First-principles data

LiNbO3-type TiZnO3, +3% (0001) biaxial strain
functional: HSE06+BSE
binding energy of the lowest zero-momentum exciton: 0.535 eV
first bright exciton energy EX: 4.133 eV
index of refraction at 589 nm (excitons included): 2.466

GeGa2O4 (Ama2), +1% biaxial strain in the (010) plane
functional: HSE06+BSE
binding energy of the lowest zero-momentum exciton: 0.672 eV
first bright exciton energy EX: 4.029 eV
index of refraction at 589 nm (excitons included): 2.093